First-principles data

- PtCu3 (C2/m), biaxial ε∥ = -2.25%, (100) plane: MEAM (force field) E_strain 12.26 meV per atom, average in-plane stress (σxx + σyy)/2 (tensile > 0) -7.292 GPa
- GaAl3N4 (Pm), ε = +3.6% along [100], all other strain components zero: DFT (PBEsol) E_strain 15.24 meV per atom, axial stress under uniaxial loading (tensile positive) 12.62 GPa
- InGaSe2, 2D sheet, ε_biax = +1.2% in plane: DFT (PBEsol) E_strain 2.000 meV per atom, average in-plane stress (tensile positive) 0.894 N/m
- Zn4AlVO8 (P2/m), +2.4% [001] uniaxial strain: MACE-MPA-0 (machine-learned potential) E_strain 3.375 meV per atom, axial stress under uniaxial loading (tensile positive) 4.261 GPa
- cadmium chloride (R-3m), -1% [11-20] uniaxial strain: PET-OMat-S+D3(BJ) (machine-learned potential) E_strain 0.325 meV per atom, axial stress under uniaxial loading (tensile positive) -0.433 GPa
- InAlAsSb (Pmm2), biaxial ε∥ = +1.5%, (100) plane: DFT (PBEsol) E_strain 3.930 meV per atom, average in-plane stress (σxx + σyy)/2 (tensile > 0) 1.501 GPa
- W4S5Se3 (Cm), +2% biaxial strain in the (100) plane: PBE+D3(BJ) E_strain 11.77 meV per atom, average in-plane stress (σxx + σyy)/2 (tensile > 0) 5.096 GPa
- VN (P63/mmc), +1% biaxial strain in the (0001) plane: GFN1-xTB (tight binding) E_strain 1.656 meV per atom, average in-plane stress (σxx + σyy)/2 (tensile > 0) 2.350 GPa
- CaCdAsI (Pmm2), +2% [001] uniaxial strain: DFT (PBEsol) E_strain 0.457 meV per atom, axial stress under uniaxial loading (tensile positive) 0.227 GPa
- indium arsenate (P3_121), under biaxial strain of +2.4% in the (0001) plane, other dimensions fixed: DFT (PBEsol) E_strain 0.719 meV per atom, average in-plane stress (σxx + σyy)/2 (tensile > 0) 0.890 GPa
- Hf2Ge (I4/mcm), -1% biaxial strain in the (001) plane: MACE-MPA-0 (machine-learned potential) E_strain 3.440 meV per atom, average in-plane stress (σxx + σyy)/2 (tensile > 0) -2.864 GPa
- germanium telluride, 2D sheet, ε_biax = +2% in plane: WC E_strain 6.792 meV per atom, average in-plane stress (tensile positive) 1.176 N/m